According to MACE-MPA-0 (machine-learned potential), AlTi$_{4}$N$_{2}$S (P$\bar{6}$m2) has a Voigt–Reuss–Hill shear modulus of 113.6 GPa, a Young's modulus (Voigt–Reuss–Hill average) of 278.0 GPa, an elastic stiffness coefficient c$_{11}$ of 307.2 GPa, an elastic stiffness coefficient c$_{12}$ of 79.20 GPa, an elastic stiffness coefficient c$_{13}$ of 107.4 GPa and an elastic stiffness coefficient c$_{33}$ of 307.6 GPa.
According to Stillinger-Weber (force field), ZnCd$_{5}$Se$_{2}$Te$_{4}$ (P3m1) has a Voigt–Reuss–Hill shear modulus of 22.82 GPa, a Young's modulus (Voigt–Reuss–Hill average) of 59.05 GPa, an elastic stiffness coefficient c$_{11}$ of 82.10 GPa, an elastic stiffness coefficient c$_{12}$ of 33.17 GPa, an elastic stiffness coefficient c$_{13}$ of 29.50 GPa and an elastic stiffness coefficient c$_{33}$ of 81.74 GPa.
At the DFT-PBEsol level, calcium zinc oxide (CaZn$_{3}$O$_{4}$) (Amm2) shows a Voigt–Reuss–Hill shear modulus of 23.84 GPa, a Young's modulus (Voigt–Reuss–Hill average) of 66.74 GPa, a ν$_{VRH}$ of 0.400, an aggregate compressional wave velocity V$_{P}$ of 5.562 km s⁻¹ and a polycrystalline transverse sound velocity of 2.274 km s⁻¹.
According to PET-OMat-S (machine-learned potential), MnCN2 (P-6m2) has a Voigt–Reuss–Hill shear modulus of 44.83 GPa, a Young's modulus (Voigt–Reuss–Hill average) of 119.2 GPa, a highest Γ-point phonon frequency of the simulation cell of 2109 1/cm, a ν$_{VRH}$ of 0.329, an aggregate compressional wave velocity V$_{P}$ of 7.220 km s⁻¹ and a polycrystalline transverse sound velocity of 3.644 km s⁻¹.
At the PET-OMat-S+D3(BJ) (machine-learned potential) level, cesium potassium silver antimonide (Cs$_{3}$KAg$_{2}$Sb$_{2}$) (Pm) shows a Voigt–Reuss–Hill shear modulus of 5.97 GPa, a Young's modulus (Voigt–Reuss–Hill average) of 15.92 GPa, a highest Γ-point phonon frequency of the simulation cell of 187.5 1/cm, an energy relative to the composition-weighted average of K$_{2}$AgSb and Cs$_{2}$AgSb in their Cmcm forms of 11.91 meV atom⁻¹, a ν$_{VRH}$ of 0.334 and an aggregate compressional wave velocity V$_{P}$ of 2.244 km s⁻¹.
At the N12 level, CsB$_{2}$NbO$_{6}$ (R$\bar{3}$m) shows a Voigt–Reuss–Hill shear modulus of 31.37 GPa, a Young's modulus (Voigt–Reuss–Hill average) of 79.98 GPa, a ν$_{VRH}$ of 0.275, an aggregate compressional wave velocity V$_{P}$ of 5.029 km s⁻¹ and a polycrystalline transverse sound velocity of 2.803 km s⁻¹.
At the BEEF-vdW level, SnGe$_{3}$Si$_{6}$ (Imm2) shows a Voigt–Reuss–Hill shear modulus of 52.18 GPa, a Young's modulus (Voigt–Reuss–Hill average) of 126.1 GPa, a ν$_{VRH}$ of 0.208, an empirical Vickers hardness estimate of 7.879 GPa and an aggregate compressional wave velocity V$_{P}$ of 6.199 km s⁻¹.
At the PET-OMat-S (machine-learned potential) level, NiPtCoSi3 (R3m) shows a Voigt–Reuss–Hill shear modulus of 17.21 GPa, a Young's modulus (Voigt–Reuss–Hill average) of 49.72 GPa, an elastic stiffness coefficient c$_{11}$ of 185.6 GPa, an elastic stiffness coefficient c$_{12}$ of 153.4 GPa, an elastic stiffness coefficient c$_{13}$ of 137.6 GPa and an elastic stiffness coefficient c$_{33}$ of 145.2 GPa.
According to PET-OMat-S (machine-learned potential), lithium beryllium silicide (Li$_{2}$BeSi) (F$\bar{4}$3m) has a Voigt–Reuss–Hill shear modulus of 52.33 GPa, a Young's modulus (Voigt–Reuss–Hill average) of 123.8 GPa, an elastic stiffness coefficient c$_{11}$ of 118.3 GPa, an elastic stiffness coefficient c$_{12}$ of 38.37 GPa, an elastic stiffness coefficient c$_{44}$ of 62.66 GPa and a ν$_{VRH}$ of 0.183.
According to PET-OMAD-S (machine-learned potential), Mg$_{4}$SrAsP$_{7}$ (P1) has a Voigt–Reuss–Hill shear modulus of 39.01 GPa, a Young's modulus (Voigt–Reuss–Hill average) of 95.54 GPa, a highest Γ-point phonon frequency of the simulation cell of 508.5 1/cm, an energy relative to the composition-weighted average of Sr$_{5}$AsP$_{7}$ and Mg$_{5}$AsP$_{7}$ in their Cm forms of 1.35 meV atom⁻¹, a ν$_{VRH}$ of 0.225 and an aggregate compressional wave velocity V$_{P}$ of 5.956 km s⁻¹.
At the DFT-PBEsol level, barium vanadium selenide (Ba$_{3}$VSe$_{5}$) (I4/mcm) shows a Voigt–Reuss–Hill shear modulus of 20.64 GPa, a Young's modulus (Voigt–Reuss–Hill average) of 52.37 GPa, an elastic stiffness coefficient c$_{11}$ of 52.12 GPa, an elastic stiffness coefficient c$_{12}$ of 26.33 GPa, an elastic stiffness coefficient c$_{13}$ of 29.94 GPa and an elastic stiffness coefficient c$_{33}$ of 65.51 GPa.
According to MACE-MPA-0 (machine-learned potential), MgTiGa$_{2}$ intermetallic (P4/mmm) has a Voigt–Reuss–Hill shear modulus of 57.45 GPa, a Young's modulus (Voigt–Reuss–Hill average) of 141.3 GPa, an elastic stiffness coefficient c$_{11}$ of 147.7 GPa, an elastic stiffness coefficient c$_{12}$ of 41.01 GPa, an elastic stiffness coefficient c$_{13}$ of 65.27 GPa and an elastic stiffness coefficient c$_{33}$ of 147.6 GPa.
According to PET-OMAD-S (machine-learned potential), SrLuCuSe2S (Cmc21) has a Voigt–Reuss–Hill shear modulus of 28.57 GPa, a Young's modulus (Voigt–Reuss–Hill average) of 72.26 GPa, a highest Γ-point phonon frequency of the simulation cell of 272.0 1/cm, an energy relative to the composition-weighted average of SrLuCuSe$_{3}$ and SrLuCuS$_{3}$ in their Cmcm forms of 3.957 meV atom⁻¹, a ν$_{VRH}$ of 0.265 and an aggregate compressional wave velocity V$_{P}$ of 3.737 km s⁻¹.
At the PET-OMat-S (machine-learned potential) level, AgIrCu intermetallic (P4/nmm) shows a Voigt–Reuss–Hill shear modulus of 48.71 GPa, a Young's modulus (Voigt–Reuss–Hill average) of 132.9 GPa, an elastic stiffness coefficient c$_{11}$ of 247.1 GPa, an elastic stiffness coefficient c$_{12}$ of 114.9 GPa, an elastic stiffness coefficient c$_{13}$ of 145.3 GPa and an elastic stiffness coefficient c$_{33}$ of 173.6 GPa.
At the PET-OMat-S (machine-learned potential) level, tantalum niobium nitride (Ta$_{5}$NbN$_{10}$) (Amm2) shows a Voigt–Reuss–Hill shear modulus of 97.43 GPa, a Young's modulus (Voigt–Reuss–Hill average) of 256.2 GPa, a highest Γ-point phonon frequency of the simulation cell of 864.1 1/cm, an energy relative to the composition-weighted average of Ta$_{3}$N$_{5}$ and Nb$_{3}$N$_{5}$ in their Cmcm forms of 2.340 meV atom⁻¹, a ν$_{VRH}$ of 0.315 and an aggregate compressional wave velocity V$_{P}$ of 6.315 km s⁻¹.
According to PET-OMAD-S (machine-learned potential), calcium aluminum arsenide (CaAlAs) (I4/mmm) (remark: doubtful: the cell is unstable against strain in DFT) has a Voigt–Reuss–Hill shear modulus of 34.96 GPa, a Young's modulus (Voigt–Reuss–Hill average) of 86.54 GPa, an elastic stiffness coefficient c$_{11}$ of 111.0 GPa, an elastic stiffness coefficient c$_{12}$ of 50.36 GPa, an elastic stiffness coefficient c$_{13}$ of 16.04 GPa and an elastic stiffness coefficient c$_{33}$ of 111.2 GPa.